Simulation summary

compound  symmetry  system  functional  remark  workfunction [eV]
Nb₂W₅(10-11)  R-3m, No. 166  t_film = 7.6 Å  r²SCAN  -  3.95
Nb₈Mn(100)  I4/mmm, No. 139  t_film = 19.3 Å  HSE  -  3.74
NbCoP(10-10)  P-62m, No. 189  t_film = 10.4 Å  HISS  -  3.70
V₃WRu₂(010)  Cmmm, No. 65  t_film = 12.7 Å  GGA-PBEsol  -  4.86
Y₂IrNi(010)  P2₁/m, No. 11  t_film = 6.1 Å  HSE  -  3.43
TaFeTe₂  P3m1, No. 156  sheet, 1L  optB86b-vdW  doubtful  4.50
VMnAl₂  -  (110) film, thickness: approx. 12 Å  r²SCAN  doubtful  4.46
Sc₂Zn(100)  I4/mmm, No. 139  t_film = 4.9 Å  HSE  -  3.53
V₃Mo₃Sb₂(10-10)  R32, No. 155  t_film = 6.1 Å  HSE  -  4.14
VFeGa  -  (110) film, about 10 Å thick, with aluminum in place of the outermost gallium  r²SCAN  doubtful  4.62
Y₃Zn₂Si₄(110)  C2/m, No. 12  t_film = 11.3 Å  optB88-vdW  -  3.87
MgAg₃Ga₃(10-11)  R-3, No. 148  t_film = 12.2 Å  r²SCAN  -  4.16